Simulation summary

MnAgIn2Te4 (I-42m, #121), molybdenum substituting for manganese (Mo(Mn)), 1 in every 4 substituted by r2SCAN meta-GGA => substitution energy 2.61 eV
SrAs (P-6m2), (11-20) surface, 12.0 Å film by DFT (PBEsol) => surface energy 0.85 J/m²
AgAsS (Pnma), Se substituting for As, 1 in 8 by r2SCAN meta-GGA (remark: doubtful) => substitution energy 0.81 eV
TiSn3S2Se6 (Cm), sheet, 1 layer by HSE06+D3 => mean distance to the nearest neighbour 2.593 Å, height between the outermost atoms 3.191 Å, lattice constant a 3.713 Å, lattice constant b 12.91 Å
Na2PdS2 (Cmc21, #36) by DFT-LDA => computed widest gap near the Fermi level 0.805 eV, computed gap between filled and empty levels 0.805 eV
Ta5Ga2C3 (R-3m, #166) by SevenNet-l3i5 (machine-learned potential) => bulk modulus 214 GPa
GaNbO4 (P2/c), (001) surface, 4.9 Å film by r2SCAN meta-GGA => electron affinity 4.24 eV
Mg2WRh3 (P4/mmm, #123) by optB86b-vdW => density of states within about 0.4 eV of the Fermi level 0.622 states/eV per atom
ScRu2RhGa4 (R-3m), Sn substituting for Ga (next to 6 Ga, 1 Rh, 4 Ru and 3 Sc), 1 in 16 by r2SCAN meta-GGA => lattice constant a 4.239 Å, lattice constant c 23.22 Å, mean distance from the doped site to its 14 nearest neighbours 2.995 Å, change in volume per atom 3.899 %
Cs2Rh2NiS4 (Fmmm, #69), (110)-oriented surface, 5.1 Å thick layer by r2SCAN meta-GGA (remark: doubtful) => ionization energy 3.14 eV
BeHgZn3Te5 (Imm2), (100) surface, 4.3 Å film by DFT (PBEsol) => surface energy 0.26 J/m²
LaZnSi (P63/mmc), neutral La vacancy (site 2 of 2), 36-atom cell, from the pure elements by vdW-DF-cx (remark: doubtful: it includes the strain energy of another functional's geometry) => formation energy 4.57 eV
Pt4Ag (C2/m, #12), (100)-oriented surface, 12.2 Å thick layer by DFT (PBEsol) => work function 5.58 eV
Si2CN4 (Pc, #7) by HSE06 hybrid DFT => computed widest gap near the Fermi level 5.799 eV, computed gap between filled and empty levels 5.799 eV
InAl3N2As2 (P3m1), (11-20) surface, 9.1 Å film by DFT (PBEsol) => ionization energy 4.80 eV
La2Pd3AgP4 (C222, #21), platinum substituting for palladium (Pt(Pd)) (4-fold site), 1 in every 9 substituted by r2SCAN+SOC (remark: doubtful: it includes the strain energy of another functional's geometry) => substitution energy 0.14 eV